{"compound": "NaCa2Lu2AsS4", "space_group": "C2/m", "method": "r2SCAN meta-GGA", "magnetic moment per atom [Bohr magnetons per atom]": 0.0}
{"compound": "BaAu2SnTe4", "space_group": "#114", "method": "r2SCAN meta-GGA", "magnetic moment per atom [Bohr magnetons per atom]": 0.0}
{"compound": "ScGe", "space_group": "#63", "method": "r2SCAN meta-GGA", "magnetic moment per atom [Bohr magnetons per atom]": 0.0}
{"compound": "Sr3La4C14", "space_group": "#71", "method": "r2SCAN meta-GGA", "magnetic moment per atom [Bohr magnetons per atom]": 0.0}